DFT results

cubic hafnium(IV) carbide (HfC) (No. 225), Zr diffusion via vacancies, on the Hf sublattice, in a pair with one Hf vacancy by r2SCAN => Bader atomic charge of zirconium in the transition-state configuration 2.02 e, magnetic moment of Zr at the transition state 0 μ_B, transition-state relaxation volume 7.0 Å3, d_min(Zr-C) at the TS 2.29 Å
cubic AlOs (No. 221), Zr diffusion via vacancies, Zr substituting for Os together with an Os vacancy as the initial state, whose lowest-energy solute-vacancy complex places Zr on an Al site by r2SCAN => QTAIM charge of Zr in the ground-state configuration 1.57 e, magnetic moment of Zr in the lowest-energy state 0 μ_B, defect-induced volume change upon relaxation, lowest-energy state 8.3 Å3, shortest Zr–Os interatomic distance in the most stable configuration 2.63 Å, shortest Zr–Al interatomic distance in the most stable configuration 2.81 Å
baddeleyite (zirconium(IV) oxide), Ga-vacancy pair (Ga_Zr–Va_O), charge -3, on the O site with 3 Zr at 2.05 to 2.16 Å, atom: Zr with 6 O at 2.08 to 2.24 Å and 1 Ga at 2.75 Å, 2.1 Å from the defect by r2SCAN => ground-state Bader charge of Zr 2.29 e, Δq_Bader(Zr) relative to the pristine bulk -0.38 e
hexagonal rhenium (Re) (No. 194), substitutional Zr impurity (Zr_Re) by r2SCAN => q_Bader(Zr) 1.49 e, μ(Zr) 0 μ_B, relaxation volume 6.6 Å3, minimum Zr-Re distance 2.82 Å